1. Mo3Ru (space group P2/m): r2SCAN average distance from the Ru site to its 14 nearest neighbors 2.874 angstrom